Q: What does r²SCAN give for Hf₃TaFe₈ in P3m1, No. 156?
A: The calculated density is 11.27 g cm⁻³, the signed distance to the hull of all other phases (positive above) is 16 meV atom⁻¹, the cohesive energy is 5.56 eV atom⁻¹ and the N(E_F) is 0.57 per eV per atom.

Task: estimate the r²SCAN result for the (102) facet of Mn₄Co₅Ga in P4/mmm, No. 123.
Answer: vacuum work function 4.10 eV

Task: estimate the r2SCAN, without spin-orbit coupling, at 300 K result for Zn₃BeSe₄ in I-42m, No. 121.
Answer: electron density-of-states effective mass 0.16 m₀ and density of states effective mass of holes m_dh 1.51 m₀

Task: estimate the r²SCAN result for Er6MnBi2 in P-62m (remark: 4f moments left out).
Answer: maximum on-site magnetic moment 3.65 Bohr magnetons, saturation magnetisation μ_0M_s 0.05 T, modulus of the electron spin polarization P(E_F) 14 % and min(E_non-FM) − E_FM 59 meV per magnetic atom